formula, system, method, remark, result
amorphous Al2O3 with 7.2 OH per nm², "reaction O-H* + SiH2Cl2 → O-SiH2Cl* + HCl, 1.11 nm² cell, gas at 10 Pa", transition-state theory on rev-vdW-DF2//r2SCAN+rVV10, this method missed its lab check on sticking probabilities; one patch of a glass that a learned potential made; other bonds change too; the saddle covers only part of the step; the slab has a lower form, "log10 kr (reverse reaction, kr in s⁻¹) at 250 °C 7.6; log10 of the fraction of impinging molecules that react at 250 °C 0.0"
CO2/m-HfO2(-111) (clean surface), molecularly adsorbed at 0.76 per nm², r2SCAN+rVV10 in VASP, -, adsorbate binding energy Eb (more negative = stronger binding) -1.49 eV
"tricarbonyl(2,3-dimethylbutadiene)ruthenium adsorbed on hydroxylated anatase TiO2(001), with 4.7 terminal OH per nm²", molecularly adsorbed at 0.78 per nm², rev-vdW-DF2//r2SCAN+rVV10, not checked against measurements; the real surface's reconstruction is left out, adsorbate binding energy Eb (more negative = stronger binding) -0.62 eV
clean Si(100) surface in the p(2×2) buckled-dimer reconstruction, "removal of one surface atom as Si(g), 1.18 nm² supercell", HSE06//r2SCAN+rVV10, not checked against measurements; an upper bound, "minimum removal energy over the sites sampled, any ligands coming from the surface 6.20 eV"
bare AlN(10-10), "Si atom (bonded to 2 H and 2 Cl) of intact adsorbed SiH2Cl2, coverage 1.08 per nm²", HSE06 ΔSCF on r2SCAN+rVV10 geometries, "its lab check passed, but had no case like this; at best metastable, as a reacted form is lower; less sure, as electrons probably drifted into a level that the hole pulls down", binding energy Eb of the silicon 2p3/2 level with respect to the vacuum level of the surface without adsorbates (calibrated to one measured line) 108.57 eV
hydroxylated α-cristobalite SiO2(101) with 4.9 single silanols per nm², "reaction O-H* + SiMe3(OEt) → O-SiMe2(OEt)* + CH4 (first ligand exchange), 1.63 nm² supercell", transition-state theory on HSE06-D3(BJ)//r2SCAN+rVV10, r2SCAN+rVV10 missed its lab check on barriers, "log k (base 10, s⁻¹) referenced to the adsorbed state, T = 100 °C -14.7; log k (base 10, s⁻¹) referenced to the adsorbed state, T = 200 °C -9.1; log k (base 10, s⁻¹) referenced to the adsorbed state, T = 300 °C -5.5; log k (base 10, s⁻¹) referenced to the adsorbed state, T = 400 °C -3.0"
C6H6* → cyclo[CCHCHCHCHCH]* + H* on the Ni(111) surface, -, rev-vdW-DF2, -, "transition-state C–H bond length for the bond being broken 1.85 Å; abs(ν_imag) at the TS, rigid slab 796 1/cm; Q_ads^TS (Bader, net) -0.44 e; zero-point energy correction to the forward activation energy -0.20 eV"
clean Ru(0001) surface after uptake of 4.0 S atoms/nm², 0.76 nm² supercell, rev-vdW-DF2//r2SCAN+rVV10, r2SCAN+rVV10 missed its lab check on level shifts, "surface work function 5.24 eV; work-function difference, modified minus unmodified surface 0.01 eV"